First-principles data

compound  symmetry  case  theory  result
Y2Sc2Si3  P-6m2  Sb-for-Si substitution (Sb_{Si}) (8-fold site), 1 out of 12  r2SCAN+SOC  near-Fermi-level density of states (DOS, window half-width ≈ 0.4 eV) 0.487 states/eV per atom
Mn2AsPO8  Amm2  -  DFT (PBE)  near-Fermi-level density of states (DOS, window half-width ≈ 0.4 eV) 0.138 states/eV per atom; maximum local spin moment 3.660 μ_B
WGeSi  I4mm  -  optB88-vdW  near-Fermi-level density of states (DOS, window half-width ≈ 0.4 eV) 0.209 states/eV per atom
WVS2Se2  P3m1  -  r2SCAN+rVV10  near-Fermi-level density of states (DOS, window half-width ≈ 0.4 eV) 0.167 states/eV per atom; spin polarization P close to the Fermi level -32.64 %; maximum local spin moment 0.875 μ_B
Sn2Si5  R3m  -  DFT-LDA  near-Fermi-level density of states (DOS, window half-width ≈ 0.4 eV) 0.062 states/eV per atom
BaSrAg4As4  I4_1/amd  -  RPBE+D3  near-Fermi-level density of states (DOS, window half-width ≈ 0.4 eV) 0.351 states/eV per atom
ZrTiSe2S2  P3m1  P-for-S substitution (P_{S}) (site 3 of 4), 1 out of 12  PBE+D3(BJ)  near-Fermi-level density of states (DOS, window half-width ≈ 0.4 eV) 0.318 states/eV per atom
HfPt2Se6  P-3m1  neutral Pt-site vacancy (V_{Pt}), periodic cell with 36 atoms  r2SCAN+rVV10  near-Fermi-level density of states (DOS, window half-width ≈ 0.4 eV) 0.205 states/eV per atom
Ti2Ag  I4/mmm  Zn-for-Ag substitution (Zn_{Ag}), 1 out of 9  DFT-LDA  near-Fermi-level density of states (DOS, window half-width ≈ 0.4 eV) 0.811 states/eV per atom
CaAu2Cd  Fm-3m  Ag-for-Au substitution (Ag_{Au}), 1 out of 16  LAK  near-Fermi-level density of states (DOS, window half-width ≈ 0.4 eV) 0.356 states/eV per atom
Ag3Cu3Sn2  Pm  neutral Ag vacancy (site 2 of 3), 32-atom cell  DFT (PBEsol)  near-Fermi-level density of states (DOS, window half-width ≈ 0.4 eV) 0.281 states/eV per atom
Ti3W3Sb2  R32  -  DFT (PBEsol)  near-Fermi-level density of states (DOS, window half-width ≈ 0.4 eV) 0.557 states/eV per atom